First-principles data

Calculations on wurtsalt ZnZrN2 with r2SCAN yield a work of adhesion to Ag(111) by r2SCAN of 0.89 J/m², an energy of the interface with Ag(111) by r2SCAN of 1.62 J/m² and a wetting ratio with Ag(111) by r2SCAN of 0.49.
With r2SCAN, we obtain for SrAl2Sb2O7 (R32) (partner: Ag(111), face: (0 0 1)) a work of adhesion to Ag(111) by r2SCAN of 0.25 J/m², a wetting ratio with Ag(111) by r2SCAN of 0.14 and an energy of the interface with Ag(111) by r2SCAN of 1.40 J/m².
Calculations on strontium magnesium oxide (SrMgO2) (P3_121) with r2SCAN yield a work of adhesion to Ag(111) by r2SCAN of 0.53 J/m², an energy of the interface with Ag(111) by r2SCAN of 1.76 J/m² and a wetting ratio with Ag(111) by r2SCAN of 0.29.
With r2SCAN, we obtain for Ruddlesden–Popper Ba3Sn2O7 a work of adhesion to Ag(111) by r2SCAN of 0.27 J/m², an energy of the interface with Ag(111) by r2SCAN of 1.17 J/m² and a wetting ratio with Ag(111) by r2SCAN of 0.15.
With r2SCAN, we obtain for Ba3MgTaNbO9 (P3m1) a work of adhesion to Ag(111) by r2SCAN of 0.28 J/m² and a wetting ratio with Ag(111) by r2SCAN of 0.15.